{"compound": "Mg2Cd2Se3Te", "space_group": "P3m1", "method": "r2SCAN+D3(BJ)", "remark": "doubtful: it includes the strain energy of another functional's geometry", "formation energy [eV/atom]": -1.0}